Q: What does DFT (r2SCAN) give for Zr5Bi (space group C2/m)?
A: The density is 7.87 g cm⁻³, the atomization energy per atom is 5.24 eV/atom and the DOS at EF is 1.241 per eV per atom.

Task: estimate the DD-r2SCANH with spin-orbit coupling result for Bi2O2BrCl (space group P4/nmm).
Answer: Eg^dir − Eg (DD-r2SCANH) 0.32 eV

Task: estimate the Boltzmann equation in r2SCAN+U result for Na2Ni3O6 (space group C2/m) (temperature: 300) (remark: without scattering by spins).
Answer: mean phonon thermal conductivity κph at room temperature calculated using r2SCAN with a Hubbard U correction 11.4 W/m·K, lowest directional κL at room temperature (r2SCAN+U, phonon BTE) 4.16 W/m·K and κ_lat anisotropy ratio (max/min) at room temperature from BTE calculations using r2SCAN with a Hubbard U correction 3.82

Q: What does r2SCAN+rVV10 give for MgCe6S12 (space group R-3, no. 148)?
A: The formation energy is -2.06 eV/atom.

In experiments on Bi12GeO20 (I23), the refractive index is 2.55 (body-centred cubic, at 510 nm, 298 K).
Q: What does r2SCAN, of the electrons alone, at long wavelengths give for Bi12GeO20 (space group I23, no. 197)?
A: The optical anisotropy Δn is 0.000 and the optical refractive index is 2.381.

Q: What does an optimally tuned hybrid give for Cs2RbErO3 (space group C2/m) (remark: 4f levels left out)?
A: The calculated E_gap is 4.72 eV.

Q: What does the bands' velocities (r2SCAN, with PBEsol's spin-orbit correction) give for AuSb (space group P63/mmc, no. 194) (spin-orbit: if heavy)?
A: The ħω_p (r²SCAN) is 7.26 eV.

Q: What does the Bethe-Salpeter equation for an X-ray absorption spectrum (on r2SCAN's bands) give for MgCu2SiSe2S2 (space group C2, no. 5)?
A: The σ_abs at the first S K-edge XAS peak (BSE) is 0.21 Mb.

Task: estimate the DFT (r2SCAN) result for the (31-2) surface plane of FeGe (space group C2/m, no. 12).
Answer: work function φ 4.58 eV

Q: What does derived from AMSET without the carriers' screening of phonons (r2SCAN's bands fitted to HSE06's, with spin-orbit coupling), and from the phonons' Boltzmann equation (r2SCAN+rVV10) give for Mg4RbP3 (space group P4/mmm, no. 123)?
A: The peak n-type ZT at 900 K with the lattice thermal conductivity scaled from 300 K is 0.4.

Task: estimate the hybrid DFT (HSE06) result for In2TeS4 (space group I4/m, no. 87).
Answer: calculated E_gap 2.40 eV

Task: estimate the r2SCANh result for BaSr3Zr4O12 (space group P4/mmm).
Answer: volume per atom 14.3 Å^3/atom

Task: estimate the DFT (r2SCAN) result for the (010) surface of Ca2Y2Al4O11 (space group Cm).
Answer: E_surf 1.40 J m⁻²

Q: What does HSEsol give for ordered AgGaTe1.5S0.5 (space group C2, no. 5)?
A: The low-frequency dielectric constant is 10.6.

Task: estimate the DFT (r2SCAN) result for the (301) surface plane of Ir8Mn (space group I4/mmm, no. 139).
Answer: E_surf 2.44 J m⁻²

Q: What does r2SCAN+rVV10 give for the (10-10) surface plane of In3Pt2 (space group P-3m1, no. 164)?
A: The work function φ is 4.37 eV.

Task: estimate the DFT (r2SCAN) result for the (110) surface plane of Heusler Ni2MgSb (non-spin-polarized).
Answer: E_surf 0.85 J m⁻²

Q: What does r2SCAN, for the best-conducting or the mean polarisation give for Ti2S (space group Pnnm, no. 58) (remark: above a zero of ε1 at 1.25 eV that is too damped to count)?
A: The Epl of the lowest plasmon mode (best-conducting or average polarization) is 20.93 eV.

As measured, FeSbTe (P21/c) has a density of 7.97 g/cm³ (arsenopyrite type, 298 K, X-ray density).
Task: estimate the rev-vdW-DF2 result for FeSbTe (space group P21/c, no. 14).
Answer: density 8.28 g cm⁻³ and decomposition energy (negative if stable) -23 meV/atom

Q: What does hybrid DFT (HSE06) give for Ag2GaAlO4 (space group P-3m1)?
A: The calculated E_gap is 2.42 eV.

Task: estimate the DFT (r2SCAN) result for RhPt2Ge (space group Fmmm, no. 69).
Answer: formation energy -0.35 eV/atom

Measurements on MnTlF4 (phase not stated) find an ordered moment of 3.13 μB (for Mn, 1.34 K, neutron powder diffraction).
Q: What does r2SCAN+U give for MnTlF4 (space group C2/c, no. 15) (remark: the magnetic order is undecided)?
A: The max. atomic moment is 3.29 μB, the magnetic polarization J is 0.51 T and the FM stabilisation energy against the most favourable competing order is 0.0 meV per magnetic atom.

Task: estimate the DFT (r2SCAN) result for the (001) surface of Ca3Ag4Al7 (space group C2/m).
Answer: work function φ 3.91 eV

Task: estimate the r2SCAN+rVV10 result for ilmenite KSbO3.
Answer: lattice contribution to the thermal conductivity along a at room temperature (Boltzmann transport, r2SCAN functional) 8.57 W/m·K, lattice thermal conductivity along the b axis at room temperature (BTE, r2SCAN) 8.57 W/m·K, c-axis phonon thermal conductivity κph at room temperature (Boltzmann transport equation, r²SCAN meta-GGA) 3.11 W/m·K, cutoff MFP giving half of the total lattice thermal conductivity at room temperature by the BTE with the r2SCAN meta-GGA 37.7 nm, κL (avg., isotopically pure, 300 K, r2SCAN-BTE) 6.78 W/m·K and 4-phonon to total scattering rate ratio for heat-carrying modes (phonon BTE, r2SCAN, 300 K) 4.8 %